DFT results

- amorphous Ga-Zn oxide (Ga:Zn = 1:1), O atom (neighbours Ga at 1.86 Å (which has 4 O), Ga at 1.94 Å (3 O), Zn at 1.94 Å (4 O); 3.08 Å from the defect) at an O vacancy (charge 0; the missing O was bonded to 1 Ga and 2 Zn; nearest metals Ga at 1.4 Å, Zn at 1.6 Å, Zn at 2.2 Å, Ga at 3.1 Å and Ga at 3.5 Å), 1 eV broadening, energy scale calibrated to ZnO's measured peak: r2SCAN with half a core hole (remark: such values missed their lab check; a learned potential made the glass) onset of the O K-edge absorption (where the cross-section reaches 0.25 Mb) 532.12 eV, centroid of the O K-edge absorption (over 528 to 548 eV) 538.82 eV, peak energy of the O K-edge absorption (1st of 2 peaks) 534.1 eV, peak energy of the O K-edge absorption (2nd of 2 peaks) 538.0 eV